Simulation summary

interstitial O in amorphous Ga-Zn oxide (Ga:Zn = 2:1), at a site where it rests at charge 0 as a peroxide ion, with O bonded to Ga at 1.95 Å, Zn at 2.03 Å, Ga at 2.03 Å, and O bonded to Ga at 1.99 Å, Zn at 2.22 Å, Fermi level at the conduction band minimum, against ½O2 by HISS (remark: a learned potential made the glass; not checked against measurements, and a related check on crystals missed; a single hole may be bound too weakly; one site in one model; a lower form of another sort isn't counted) => energy required to form the defect in charge state -1 -0.12 eV
reaction Co(Me-amd)2* + H* → Co(Me-amd)* + HMe-amd* on Co/Si-terminated CoSi2(110), HMe-amd: N,N'-dimethylacetamidine, Me-amd: N,N'-dimethylacetamidinate by optB88-vdW//rev-vdW-DF2 (remark: this method puts whole depositions too far uphill) => reaction energy relative to isolated adsorbed species, without coadsorbate interactions -2.19 eV
GaAl₇N₈ in Cm, monoclinic, Se incorporated on the N sublattice, ordered alloy, Wyckoff 4b, NN: 3 Al + 1 Ga, d_avg = 1.90 Å by DFT-r2SCAN (remark: this charge state isn't settled) => nearest-neighbour Se–Al distance, charge state 0 2.28 Å, magnitude of the Se displacement from its lattice site for defect charge 0 0.19 Å
Al in Fm-3m, kink in the A step (close-packed, with a square microfacet) on the (111) surface, unreconstructed, from the vicinal (15 13 23) surface with kinks 12.8 Å apart and terraces 9.3 Å wide by DFT-PBEsol => relaxation-induced lowering of the kink energy εk 46 meV, number of missing neighbors within 3.41 Å per kink, in excess of those of the straight step 1
SnS-type PbSnSSe monolayer with Sn and S on top and Pb and Se on the bottom, structure relaxed starting from a polar configuration by r2SCAN+rVV10 (remark: not checked against measurements; another form is lower than the polar one) => calculated bandgap energy 1.67 eV
NiCl on nickel-terminated δ-Ni₂Si(100) (axes b < a < c) with a pre-existing silicon coverage of 13.4 atoms per nm², cell cross-section 1.05 nm^2 by optB88-vdW//rev-vdW-DF2 (remark: the same calculation in rev-vdW-DF2 missed its lab check on clean surfaces) => formation energy, ΔE_form, using solid Ni, HCl gas and H₂ gas as references -1.22 eV, coverage-induced change in adsorption energy from the clean surface (positive if weaker) 0.12 eV
monoclinic HfO₂, Si-W pair (Si_Hf–W_Hf), μ_tot(q = 0) = 2 μB, μ_tot(q = -1) = 1 μB, q = 0 in a metastable atomic configuration by DD-r2SCAN (remark: may be a broken-symmetry spin state) => configuration coordinate displacement ΔQ for the 0/-1 transition 1.48 amu^½ Å, maximum ionic displacement between the 0 and -1 charge states 0.12 Å
amorphous Ga-Zn oxide (Ga:Zn = 1:1), Zn atom (with a share of the trapped electrons; neighbours O at 2.03, 2.09 and 2.36 Å; nearest metal Zn at 2.40 Å; 2.82 Å from the defect) at an O vacancy holding one H (charge -1; as H on metal; the missing O was bonded to 2 Ga and 2 Zn; nearest metals Ga at 1.7 Å, Zn at 2.1 Å, Ga at 2.3 Å, Zn at 2.4 Å and Zn at 2.8 Å) by LAK on r2SCAN geometries (remark: such values missed their lab check; a learned potential made the glass; it may ionize in a larger cell; metals trap two of the electrons) => C_Q (e²qQ/h) of ⁶⁷Zn 38.8 MHz, asymmetry parameter of the nuclear quadrupole interaction 0.36
In-Zn-O in the amorphous phase (In:Zn at. ratio 1:1), O atom (bonded to 3 In and 1 Zn; 3.12 Å from the defect) at an O vacancy holding two H (charge +2; as one H on metal and a hydroxyl; the missing O was bonded to 3 In and 1 Zn; nearest metals Zn at 1.8 Å, In at 2.2 Å, In at 2.3 Å, In at 2.8 Å and In at 3.0 Å) by HSE06 on r2SCAN geometries (remark: such values missed their lab check; a learned potential made the glass) => nuclear quadrupole coupling constant C_Q of ¹⁷O -3.38 MHz
In-Zn-O in the amorphous phase (In:Zn at. ratio 5:1), In atom (bonded to 6 O; to 5 O without the defect; 3.25 Å from the defect) at interstitial H (charge -1; as a hydroxyl; nearest metals Zn at 2.4 Å, In at 2.6 Å, In at 2.9 Å, In at 3.0 Å and In at 3.0 Å) by LAK on r2SCAN geometries (remark: such values missed their lab check, which had only other elements; a learned potential made the glass; the structure isn't a minimum in HSE06; it may ionize in a larger cell; metals trap two of the electrons, and in HSE06 such forms are almost never as stable as charge +1; includes a lasting rearrangement of the glass) => indium-115 quadrupolar coupling C_Q 174 MHz
beta-Ga₂O₃ in C2/m, monoclinic, Be-Si pair (Be_Ga–Si_Ga), lowest formation energy configuration for each q by DFT-r2SCAN (remark: the supercell may bias an open shell's anisotropy; not checked against measurements) => strain derivative of the defect formation energy, dE_f/dε, for biaxial tension in the (001) plane, q = +1, EF at the VBM 185 meV/%, linear coefficient of E_f(ε) for uniaxial stress in the [100] direction, ε > 0 in tension, charge state +1, εF at the VBM 31 meV/%
a free-standing (-111) film of 6 cation layers cut from monoclinic (P21/c) ZrO2, bare, doped with 1 Y for Zr and 1 interstitial H per 44 Å² cell, dopants in the outermost cation layer by r2SCAN+rVV10 (remark: not checked against measurements) => mean doping-induced bond-vector change in cation layer 1 from the dopant-side face 0.20 Å, mean doping-induced bond-vector change in cation layer 2 from the dopant-side face 0.06 Å, mean doping-induced bond-vector change in cation layer 3 from the dopant-side face 0.02 Å, mean doping-induced bond-vector change in cation layer 4 from the dopant-side face 0.01 Å, mean doping-induced bond-vector change in cation layer 5 from the dopant-side face 0.00 Å, mean doping-induced bond-vector change in cation layer 6 from the dopant-side face 0.00 Å